Crystal & System & Theory & Remark & Arrhenius activation energy of the reaction from the adsorbed state (250 °C) [eV] & Log10 of the rate constant of the reaction from the adsorbed state in s⁻¹ (250 °C) & Log10 of the reverse rate constant in s⁻¹ (250 °C) & Log10 of the reaction probability per collision (250 °C) \\
\hline
non-crystalline HfO$_2$ with 6.7 surface OH groups per square nanometer & reaction O-H* + ZrCp(NMe2)3 → O-Zr(C5H5)(NMe2)2* + HNMe2 (ZrCp(NMe2)3 = (cyclopentadienyl)tris(dimethylamido)zirconium) at a full inhibitor layer of butanethiol (bound by BuSH + OH* → C4H9S* + H2O; 3.3 per nm²), less one molecule per cell,, lateral cell area 1.19 nm², under 10 Pa of gas & transition-state theory on HSE06-D3(BJ)//r2SCAN+rVV10 & not checked against measurements; an unconfirmed saddle; one patch of a glass that a learned potential made; with estimated vibrations & 0.39 & 6.7 & 6.4 & -3.1 \\